Computed values

Calculations on gaseous Pt(acac)2 (name: bis(acetylacetonato)platinum) with binary-encounter-Bethe (BEB) theory on Hartree-Fock orbitals with an ωB97M-V threshold (remark: not checked against measurements; Hartree-Fock's electronic state may differ from DFT's) yield a peak total electron-impact ionization cross section of 33.3 Å² and an electron energy at the peak of the ionization cross section of 83 eV. Calculations on Pt in place of one Ru atom 4.2 Å below the Ru(0001) surface with rev-vdW-DF2 yield a height of Pt above the clean surface's top atoms of -4.20 Å, a displacement of Pt from the lattice site of 0.01 Å, a distance from Pt to the nearest Ru of 2.68 Å, a Bader charge of Pt of -0.50 e and a largest displacement of a host atom of 0.03 Å.